Computed values

Crystal	Case	Functional	Result
hydroxylated MgO(111), with 13.1 bridging OH per nm²	reaction OH* + EtSH → SEt* + H2O (surface group's replacement), 0.91 nm² cell	r²SCAN+rVV10	zero-point correction to the adsorption energy before reaction 0.01 eV
H-terminated Si(001)-(2×1) except at the reaction site	reaction SiHCl3(g) → SiHCl2* + Cl* (dissociative adsorption; SiHCl2 goes to the P atom and Cl to the Si atom) at the two atoms of one dimer (bare Si and bare P), A = 2.36 nm² per surface cell	r²SCAN+rVV10	zero-point correction to the adsorption energy before reaction 0.01 eV; zero-point correction to the reaction energy (from the separated reactants to the product) 0.02 eV